α-cristobalite SiO2(101) with 4.9 single silanols per nm², band of the O-H stretch of weakly hydrogen-bonded OH bonded to Si (the higher in wavenumber of 2 such; one mode per cell) at the reacting site after the step O-SiMe3* + MoO2Cl2 → O-MoO2Cl* + SiMe3Cl (earlier: SiMe3(NMe2) binds at O-H and loses NMe2 as HNMe2), 1.6 nm² cell | rev-vdW-DF2 (remark: not checked against measurements; the product may have lower forms) | IR intensity per cell from the dynamic dipole normal to the surface 1.0 km/mol
otherwise H-covered Si(111), band of the Si-Si stretch of SiH2 bonded to Cl and Si (mixed with the motion of the slab's own bonds; one mode per cell) at the reacting site after the step SiH2Cl2(g) → SiH2Cl* + Cl* (at two neighbouring top atoms (bare Si and bare Si)), 1.2 nm² cell | r2SCAN+rVV10 (remark: not checked against measurements; the product may have lower forms; less sure, as it couples to atoms that were held) | IR intensity per cell from the dynamic dipole normal to the surface 0.3 km/mol